Calculated properties

According to DFT-r2SCAN, an O atom (bonded to 3 In; 3.80 Å from the defect) at an O vacancy (charge 0; the missing O was bonded to 3 In; nearest metals In at 1.8 Å, In at 1.9 Å, In at 2.4 Å, Zn at 3.0 Å and In at 3.8 Å) in indium zinc oxide (amorphous, 5 In per 1 Zn) (remark: not checked against measurements; a learned potential made the glass; with the core hole its sign may differ) has an O 1s XPS binding energy shift (initial-state approximation) referenced to the mean of all O sites in the defect-free film of -0.51 eV and a defect-induced initial-state shift in the O 1s binding energy of the same atom of 0.01 eV.

According to transition-state theory on HSE06//r²SCAN+rVV10 with r²SCAN+rVV10's prefactor, a single Sn adatom on monolayer h-BN (remark: the same calculation in r2SCAN+rVV10 missed its lab check on barriers; only a scale, as the barrier is under 3 kT) has a site-to-site jump frequency per path along the easiest direction at 400 °C of 1.7e+11 s⁻¹.